DFT results

crystal, space group, method, compression modulus [GPa], observed
ThTa2, P63/mmc, DFT (r2SCAN), 129, -
strontium manganese oxide (Sr₂Mn₂O₅), "Pbam, #55", DFT (r2SCAN), 123, -
TeS, "P3₂21, #154", r2SCAN+rVV10, 20, -
Fe₇Rh₂Al intermetallic, "P4/mmm, #123", DFT (PBEsol), 196, -
triclinic CaSi₂O₅, -, DFT (r2SCAN), 136, "CaSi2O5 (titanite A2/a, C2/c): bulk modulus 178.2 GPa (isothermal, A2/a phase stable above about 0.2 GPa, K' fixed at 4, high-pressure X-ray diffraction)"
NaSr₃SiS₃, "I-43m, #217", DFT (r2SCAN), 42, -
TcIn₁₅Al₁₆Sb₃₁Te, "Cm, #8", r2SCAN+rVV10, 52, -
Cs12Ag5BiCuV5Te24, P1, r2SCAN+rVV10, 14, -
CsCuSiTe₂S, "C222₁, #20", DFT (PBEsol), 13, -
ScPt3, P63/mmc, DFT (r2SCAN), 216, -
erbium ruthenium germanide (Er₃Ru₂Ge₃), "Cmcm, #63", DFT (r2SCAN), 116, -
zinc gallium zirconium nitride (ZnGa₅ZrN₇), "P2₁, #4", DFT (r2SCAN), 179, -